First-principles data

When the V-W compound VW$_8$ (#139) is calculated with r2SCAN meta-GGA, the average interband contribution to Im(ε) in the 800–2500 nm range is 26.
We ran r2SCAN meta-GGA on molybdenum(III) sulfide (Mo$_2$S$_3$) (#11) and found that its ρλ product along the least favorable axis is 154 ×10⁻¹⁶ Ω m² and its spin polarization of the current is 5 %.
We ran r2SCAN meta-GGA on the Sc-Mg-Tl compound Sc$_6$Mg$_5$Tl (#65) and found that its Bader volume averaged over Sc sites is 17.1 Å³, its Bader volume averaged over Mg sites is 26.0 Å³ and its Bader volume averaged over Tl sites is 43.6 Å³.
When Al10Si2O19 (Pm) is calculated with r2SCAN meta-GGA, the E(VB) − E(VB−1) is 0.17 eV.
When NaAg2UCl8 (P-1) is calculated with r²SCAN+U, the hole effective mass at 9° from the c* axis is 20 m_e and the m$_h$* (13° from b) is 42 m_e.
We ran r2SCAN meta-GGA on RaLaMgRuO$_6$ (#82) and found that its ΔE$_{hull}$ is 48 meV/atom, its crystal binding energy relative to isolated atoms is 5.63 eV per atom, its D$_{calc}$ is 7.50 g/cm3 and its SOC-corrected formation energy is -2.582 eV per atom.
When ScNb6Sn5 (R-3m) is calculated with r2SCAN meta-GGA, the CIE L* is 75, the a* is 1, the b* (CIELAB color) is 1 and the C* is 1.
When NiGa$_2$TeO$_6$ (#15) is calculated with r²SCAN+U, the T$_{CW}$ is 0.17 K.
We ran r²SCAN+rVV10 shifted to the HSE06 gap on rubidium thallium tantalum chloride (RbTl$_2$TaCl$_8$) (#10) and found that its long-wavelength limit of the optical refractive index n$_∞$ is 2.00, its ε$_∞$ is 4.01, its refractive index at 589 nm is 2.23, its optical anisotropy Δn in the long-wavelength limit is 0.151, its birefringence at 589 nm is 0.407 and its direct absorption edge (α = 1 μm⁻¹) is 2.34 eV.
When the W-Rh-Pt compound W$_3$Rh$_3$Pt$_2$ (#47) is calculated with r2SCAN meta-GGA, the mean Bader charge on tungsten atoms is 0.91 e, the mean Bader charge on rhodium atoms is -0.33 e and the mean Bader charge on platinum atoms is -0.86 e.
When Ta4V9 (R-3m) is calculated with r2SCAN meta-GGA, the net magnetic moment μ is 0.1 μ_B/atom.
When Cs$_2$OsBr$_5$Cl (#107) is calculated with r²SCAN+rVV10 shifted to the HSE06 gap, the calculated E$_{onset}$ − E$_g$ is 1.22 eV, the direct absorption edge (α = 10 μm⁻¹) is 2.70 eV, the direct optical absorption coefficient α at λ = 589 nm is 0.51 per μm and the ideal PCE at 0.5 μm absorber thickness (direct transitions only) is 7.1 %.
When Nb$_2$PtSe$_4$S$_2$ (#12) is calculated with r²SCAN+rVV10, the CIE L* is 67, the a* is 0.00, the b* (CIELAB color) is -1 and the C* is 1.
When CaLaFeVO$_6$ (#1) is calculated with r²SCAN+U, the electron effective mass at 3° from [1$\bar{1}$0] is 1.7 m_e, the electron effective mass at 3° from [110] is 3.1 m_e and the m$_e$* (⊥ ab) is 13 m_e.
We ran r2SCAN meta-GGA on the Ca-Au-Zn compound Ca$_4$AuZn (#123) (remark: metallic, and in good metals electrons carry most of the heat) and found that its electronic thermal conductivity κ$_e$ at 300 K estimated using the Wiedemann-Franz law is 39 W/(m K), its ratio of bulk to shear moduli (K/G) is 1.84, its longitudinal sound velocity v$_L$ is 3.61 km s⁻¹, its v$_t$ is 2.03 km s⁻¹, its Debye-averaged speed of sound is 2.26 km s⁻¹, its T$_D$ is 217 K and its κ$_{min}$ is 0.44 W/(m K).
We ran r2SCAN meta-GGA on NaSr2MnH6 (Fm-3m, cubic) and found that its density of states effective mass for electrons is 4.1 m_e, its electron effective density of states (Nc) at 300 K is 2.1e+20 cm^-3, its energy distance from the lowest conduction band to the next is 0.71 eV, its hole eff. mass is 16 m_e, its hole density-of-states effective mass is 49 m_e and its hole effective density of states (Nv) at 300 K is 8.7e+21 cm^-3.